Simulation summary

According to derived from DFT (r2SCAN), OSr2Te (P4/nmm) has a starting DFT (r2SCAN) gap for G0W0 of 1.14 eV.
At the derived from DFT (r2SCAN) level, chalcopyrite AgGaSe2 shows a starting DFT (r2SCAN) gap for G0W0 of 0.84 eV.
At the derived from DFT (r2SCAN) level, BO3Y (Cmcm) shows a starting DFT (r2SCAN) gap for G0W0 of 5.88 eV.
At the derived from DFT (r2SCAN) level, zinc blende CaS shows a starting DFT (r2SCAN) gap for G0W0 of 4.13 eV.
At the derived from DFT (r2SCAN) level, O10Se3Y2 (C2/c) shows a starting DFT (r2SCAN) gap for G0W0 of 4.05 eV.
At the derived from DFT (r2SCAN) level, Mn2MoP12 (C2/c) shows a starting DFT (r2SCAN) gap for G0W0 of 0.24 eV.
At the derived from DFT (r2SCAN) level, Au2CdS3SeSi (Cm) shows a starting DFT (r2SCAN) gap for G0W0 of 1.05 eV.
According to derived from DFT (r2SCAN), BaCuErSe3 (Cmcm) (remark: 4f levels left out) has a starting DFT (r2SCAN) gap for G0W0 of 1.25 eV.
According to derived from DFT (r2SCAN), GeMg2N4Si (Pc) has a starting DFT (r2SCAN) gap for G0W0 of 4.10 eV.
At the derived from DFT (r2SCAN) level, Bi3LuO6 (R-3) shows a starting DFT (r2SCAN) gap for G0W0 of 2.75 eV.
According to derived from DFT (r2SCAN), Cd2Hg2Se5Zn (C2) has a starting DFT (r2SCAN) gap for G0W0 of 0.45 eV.
At the derived from DFT (r2SCAN) level, X2-Lu2O5Si shows a starting DFT (r2SCAN) gap for G0W0 of 5.02 eV.
At the derived from DFT (r2SCAN) level, glaserite-type Tl2MoO4 (P-3m1) shows a starting DFT (r2SCAN) gap for G0W0 of 3.43 eV.
At the derived from DFT (r2SCAN) level, O7Sb2Zn2 (Fd-3m) shows a starting DFT (r2SCAN) gap for G0W0 of 2.12 eV.
According to derived from DFT (r2SCAN), Cs3InO3 (P2_1/c) has a starting DFT (r2SCAN) gap for G0W0 of 2.79 eV.
At the derived from DFT (r2SCAN) level, double perovskite Ba2LuNbO6 shows a starting DFT (r2SCAN) gap for G0W0 of 3.47 eV.
According to derived from DFT (r2SCAN), chalcopyrite CdGeP2 has a starting DFT (r2SCAN) gap for G0W0 of 1.25 eV.
According to derived from DFT (r2SCAN), CuN3 (I4_1/amd) has a starting DFT (r2SCAN) gap for G0W0 of 1.10 eV.
According to derived from DFT (r2SCAN), As7Ga8P (F-43m) has a starting DFT (r2SCAN) gap for G0W0 of 1.04 eV.
According to derived from DFT (r2SCAN), Al2InN3 (Cmc2_1) has a starting DFT (r2SCAN) gap for G0W0 of 2.79 eV.
At the derived from DFT (r2SCAN) level, α-GaLiO2 shows a starting DFT (r2SCAN) gap for G0W0 of 4.88 eV.
At the derived from DFT (r2SCAN) level, CaAs2O6 (P-31m) shows a starting DFT (r2SCAN) gap for G0W0 of 4.49 eV.
According to derived from DFT (r2SCAN), InOF (Fddd) has a starting DFT (r2SCAN) gap for G0W0 of 2.14 eV.
According to derived from DFT (r2SCAN), Mg4O5Zn (C2/m) has a starting DFT (r2SCAN) gap for G0W0 of 4.35 eV.
According to derived from DFT (r2SCAN), Cu2MgSiSe4 (Pmn21) has a starting DFT (r2SCAN) gap for G0W0 of 1.33 eV.
According to derived from DFT (r2SCAN), SrS3 (Aea2) has a starting DFT (r2SCAN) gap for G0W0 of 1.38 eV.
At the derived from DFT (r2SCAN) level, Cd3HgTe4 (P-43m) shows a starting DFT (r2SCAN) gap for G0W0 of 0.74 eV.
At the derived from DFT (r2SCAN) level, Cd2SnO4 (Pbam) shows a starting DFT (r2SCAN) gap for G0W0 of 1.13 eV.
At the derived from DFT (r2SCAN) level, As3PSi2Zn2 (C2) shows a starting DFT (r2SCAN) gap for G0W0 of 1.44 eV.
According to derived from DFT (r2SCAN), wurtz-stannite Cu2S4SiZn has a starting DFT (r2SCAN) gap for G0W0 of 1.73 eV.
At the derived from DFT (r2SCAN) level, α-Al2O3 (R-3c) shows a starting DFT (r2SCAN) gap for G0W0 of 7.19 eV.
At the derived from DFT (r2SCAN) level, KInTe2 (I4/mcm) shows a starting DFT (r2SCAN) gap for G0W0 of 1.41 eV.